First-principles data

Crystal	Space group	System	Functional	Remark	Result
rearranged configuration of a-Si3N4 with surface NH2 and NH after HF adsorption at 1.7 molecules/nm²	-	1.16 nm^2 surface supercell	r2SCAN+rVV10	a rebuilt layer, which a real surface needn't reach; one patch of a glass that a learned potential made; the starting surface has a lower form	number of back bonds broken in the simulation cell 7
TiB2 (titanium diboride)	P6/mmm	gold diffusing by the vacancy mechanism, Ti-site species + V_Ti pair, chemical-potential range cut off by elemental precipitation or spontaneous vacancies, stability against other compounds not imposed	optB86b-vdW on r2SCAN geometries	the same calculation in r2SCAN missed its lab check; may not be converged with the cell's size; an upper bound; diffusion in real samples may be far faster	activation energy of diffusion with equilibrium vacancies, Ti-rich 9.97 eV; activation energy of diffusion with equilibrium vacancies, B-rich 6.68 eV